{"compound": "ordered PtSSe0.5Te0.5", "space_group": "P2_1/m, No. 11", "system": "at 2 GPa", "method": "rev-vdW-DF2", "density of states within about 0.4 eV of the Fermi level [states/eV per atom]": 0.297}
{"compound": "Y5CoHg4", "space_group": "P4/mmm, No. 123", "system": "at 1 GPa", "method": "r2SCAN", "magnetic moment [μB/atom]": 0.1}